Simulation summary

Task: estimate the DFT-r2SCAN result for Sr3Li2Zn2As4 [P-3m1].
Answer: density 4.617 g/cm³, mean distance to the nearest neighbour 2.723 Å, lattice constant a 4.355 Å, lattice constant c 15.49 Å and mean distance from the Li site to its 3 nearest neighbours 2.514 Å